DFT results

| Crystal | Space group | Method | Computed band gap [eV] |
|---|---|---|---|
| PbCl4 | C2/c | HSE06 | 2.94 |
| LaAc₅P₆ | C2/m | HSE06 | 0.47 |
| Zr₃Ni₂RhAl₃ | P-62m | r²SCAN | 0.00 |
| MgVBO₄ | Cmcm | HSE06 | 3.33 |
| C₁₄H₁₂S₆ | C2/c | HSE06 | 2.97 |
| Rb₂As₂P | Fmmm | r2SCAN+rVV10 | 0.69 |
| Sr₆La₄Zn₃Ru₂O₂₀ | P1 | HSE06 | 2.06 |
| Ni₁₂Sn₃Te | P4/mmm | r²SCAN | 0.00 |
| CsKPdCl6 | P312 | HSE06 | 2.89 |
| GdFe4Al8 | I4/mmm | r²SCAN | 0.00 |
| KTlB₂Cl₈ | R-3 | HSE06 | 6.60 |
| BaYS₂F | P4/mmm | HSE06 | 2.86 |